Compound & Case & Functional & Remark & Result \\
\hline
gaseous bis(dimethylamino)dimethylsilane (SiMe2(NMe2)2) & N atom (bonded to 2 C and Si; one of 2 alike), gas phase, single molecule & r²SCAN ΔSCF on r²SCAN+rVV10 geometries & - & core-level N 1s binding energy (from the vacuum level, calibrated to one measured line) 403.65 eV; core-level N 1s binding-energy shift (relative to N bonded to 3 H in gaseous NH3) -1.87 eV; initial-state part of the N 1s shift (relative to N bonded to 3 H in gaseous NH3) -0.19 eV; final-state (screening) part of the N 1s shift (relative to N bonded to 3 H in gaseous NH3) -1.68 eV \\
near-interface Si_C defect in SiO2/4H-SiC(11-20) & 0.3 Å into the 4H-SiC from interface 2, at a site bonded to 1 O + 3 Si & DFT-HSE06 & one site in one model; this method missed its lab check & transition level above valence band of 4H-SiC (+1/0) 1.29 eV; transition level below conduction band of 4H-SiC (+1/0) 1.84 eV; transition level above valence band of amorphous SiO2 (+1/0) 3.40 eV; transition level below conduction band of amorphous SiO2 (+1/0) 4.07 eV \\